Calculated properties

With HSE06 on r2SCAN+rVV10 geometries, we obtain for GaN, layered hexagonal, buckling suppressed by constraint, La dopant on 33.3% of cation sites (clamped to the wurtzite phase's (0001) plane at +3% biaxial strain, one quasi-random Ga32La16N48 cell) (remark: this method missed its lab check) a calculated electronic band gap (counting any defect levels) of 2.10 eV.

Calculations on brookite (TiO2)_8 containing 1 substitutional Ce at Ti positions (stress-free, space group P1) with HSE06 on r2SCAN+rVV10 geometries (remark: not checked against measurements; the brookite cell's phonons weren't tested) yield a calculated electronic band gap of 3.88 eV.

With HSE06 on r2SCAN+rVV10 geometries, we obtain for ZrO2 (polar orthorhombic Pca2₁) doped with Co on 3.12% of the cation sublattice and charge-balanced by vacancies on 1.56% of O sites (stress-free, one quasi-random Zr31CoO63 cell, uniform polarization reversal with oxygen crossing the cation planes, through Pbcm) a calculated electronic band gap (at the transition state) of 3.92 eV.

With HSE06 on r2SCAN+rVV10 geometries, we obtain for tetragonal (P42/nmc) HfO2 with Sc on 12.5% of the cation sites and compensating vacancies on 3.12% of the O sites (clamped to the polar phase's (111) plane at 0% biaxial strain, in its own lowest orientation, one quasi-random Hf28Sc4O62 cell) (remark: not checked against measurements; the tetragonal cell is distorted, and is tetragonal only on average) a calculated electronic band gap (counting any defect levels) of 5.94 eV.

With TASK on r2SCAN+rVV10 geometries, we obtain for bulk tetragonal (P4mm) BaTiO3 (at -1% biaxial strain in its (001) plane) (remark: not checked against measurements) a calculated electronic band gap of 2.65 eV.

Calculations on zincblende Al0.75Sc0.25N with 18.8% Zr and 6.25% charge-compensating vacancies on the cation sublattice (stress-free, one quasi-random Al24Sc12Zr9N48 cell) with r2SCAN+rVV10 (remark: the same calculation in HSE06 missed its lab check) yield a calculated electronic band gap (counting any defect levels) of 1.90 eV.

With HSE06 on r2SCAN+rVV10 geometries, we obtain for the (100) 180° domain wall in tetragonal PbTiO3 (at -2% biaxial strain across the polar axis) (remark: not checked against measurements) a calculated electronic band gap (of a single domain, on the supercell's k-mesh) of 2.98 eV, a calculated electronic band gap (with the walls, on the supercell's k-mesh) of 2.92 eV, a valence band maximum relative to that of a single domain of -0.01 eV and a conduction-band edge shift relative to a single domain of -0.06 eV.

Calculations on HfO2 (polar orthorhombic Pca2₁) doped with Al on 6.25% of the cation sublattice and charge-balanced by vacancies on 1.56% of O sites ((001) film at -1% biaxial strain, one quasi-random Hf30Al2O63 cell, uniform polarization reversal through the tetragonal structure) with HSE06 on r2SCAN+rVV10 geometries (remark: the tetragonal structure is distorted) yield a calculated electronic band gap (at the transition state) of 5.52 eV.

With PBEsol, we obtain for Ga-doped wurtzite Al0.83Sc0.17N with Ga on 50% of cation sites (stress-free, one quasi-random Ga24Al16Sc8N48 cell) (remark: the same calculation in HSE06 missed its lab check) a calculated electronic band gap (counting any defect levels) of 2.86 eV.

With r2SCAN+rVV10, we obtain for rutile TiO2 with 1 Ti replaced by Hf in a supercell of 8 formula units ((110) film at 0% biaxial strain, space group C2/m) (remark: not checked against measurements; for one orientation of the dopants) a calculated electronic band gap of 2.34 eV.

Calculations on perovskite-type SrHfO3 in which niobium replaces 1 of the hafnium atoms and nitrogen replaces 1 of the oxygen atoms in 8 formula units (lowest arrangement found, stress-free, space group P1) with HSE06 on r2SCAN+rVV10 geometries (remark: not checked against measurements) yield a calculated electronic band gap of 4.36 eV.

With HSE06, we obtain for Hf0.5Zr0.5O2 (polar orthorhombic Pca2₁) doped with Y on 6.25% of the cation sublattice and charge-balanced by vacancies on 1.56% of O sites (stress-free, one quasi-random Hf15Zr15Y2O63 cell) (remark: not checked against measurements) a calculated electronic band gap (counting any defect levels) of 4.98 eV.